Fe₆NiIr (space group Cmmm, No. 65) by r2SCAN => saturation magnetic polarisation Js 2.26 T, degree of spin polarisation at the Fermi energy -47 %
YCrF₅ (space group P2₁/c, No. 14) by r2SCAN+U => saturation magnetic polarisation Js 0.39 T
Cs4Na3CeF12 (space group Im-3m) by r2SCAN => saturation magnetic polarisation Js 0.031 T, degree of spin polarisation at the Fermi energy -100 %
Rb₂InPuCl₆ (space group P2₁/c, No. 14) by r2SCAN+U => saturation magnetic polarisation Js 0.17 T